First-principles data

When Y at the Al position adjacent to Zn at the Al position in 2H-AlN (charge +1, spin 1, about C1 symmetry, nucleus: Al with 4 N at 1.87 to 1.91 Å, 4.61 Å from the atom with the most spin) is calculated with r²SCAN on HSE06 geometries (remark: the isotropic part lacks core polarization), the isotropic component of the aluminum-27 hyperfine interaction is -10.6 MHz and the axial part b of the aluminum-27 hyperfine interaction (A∥ = A_iso + 2b) is 0.40 MHz.